[PET-OMAD-S (machine-learned potential)] ordered Mg₀.₆Zn₀.₄O [#166], 6 GPa: volume per atom = 9.2 Å³/atom
[SevenNet-0 (machine-learned potential)] ordered Ga₀.₂Al₀.₈Sb₀.₆As₀.₄ [#160]: volume per atom = 27.5 Å³/atom
[vdW-DF-cx] Pd3TeS5 [Cm]: volume per atom = 18.4 Å³/atom
[MACE-MPA-0 (machine-learned potential)] scandium indium gallium sulfide (Sc₆In₂GaS₃) [#12]: volume per atom = 20.5 Å³/atom
[hybrid DFT (HSE06)] niobium digermanide (NbGe₂) [#139]: volume per atom = 16.1 Å³/atom
[hybrid DFT (HSE06)] chalcopyrite CdGeAs2 [I-42d], +1.5% uniaxial strain along [110]: volume per atom = 25.5 Å³/atom
[hybrid DFT (HSE06)] ordered Si₀.₅Ge₀.₅ [#45]: volume per atom = 19.5 Å³/atom
[DFT (r2SCAN)] AgInSTe [#24]: volume per atom = 28.9 Å³/atom